DFT results

formula	space group	system	theory	remark	formation enthalpy [eV]
HfZr6In	P4/mmm	neutral native Hf interstitial, 32-atom cell, from the pure elements	DFT-r2SCAN	-	3.39
La2CdZnAs2O2	P-4m2	neutral F in an interstitial position, 32-atom cell, from the pure elements	SevenNet-l3i5+D3(BJ) (machine-learned potential)	doubtful: the cell, or its vacuum, may be too small for this result	-3.01